1. AgAuSn8 in C222, #21: DFT-PBEsol density of states N(E) averaged over approximately EF ± 0.4 eV 0.417 states/eV per atom, AuSn4–AgSn4 mixing energy (Ccce endmembers as reference) -0.163 meV/atom
2. Au4La3Sn2 in C2/m, #12: DFT-PBEsol bulk modulus B0 85 GPa
3. SrAuCuSi2 in I-4m2, Zn substituting for Cu, 1 in 5: PET-OMat-S (machine-learned potential) substitution energy E_sub -0.1 eV
4. In2RuY6 in P-62m, #189, neutral In-on-Y antisite (In(Y)) (13-fold site), 54-atom supercell, elemental reference states: hybrid DFT (HSE06) (remark: doubtful: it includes the strain energy of another functional's geometry) defect formation energy -0.4 eV
5. Ni4Rh3, (001)-cut slab, approx. thickness: 12 Å, orientation: {100} (parent cubic basis), substitution: Co for outermost Rh: DFT (LDA) magnetic moment per atom 1.0 Bohr magnetons per atom
6. MgP2H10O10 in P-1: DFT (r2SCAN) calculated maximum gap around the Fermi energy 6.116 eV, calculated E_LUMO − E_HOMO 6.116 eV
7. AuCu4Hf in F-43m, #216, Sc dopant on a Hf site (Sc(Hf)), sublattice concentration 1/4: r2SCAN+SOC density of states N(E) averaged over approximately EF ± 0.4 eV 0.425 states/eV per atom
8. MoS5Te3W3 in P3m1, #156, Se dopant on a Te site (Se(Te)) (site 1 of 3), sublattice concentration 1/9: hybrid DFT (HSE06) calculated E_LUMO − E_HOMO 0.051 eV